DFT results

Ti2SSe3 [P3m1] was studied in PBE+D3(BJ), where its lowest Γ-point phonon frequency excluding acoustic modes (imaginary reported as negative) equals 38.12 cm^-1.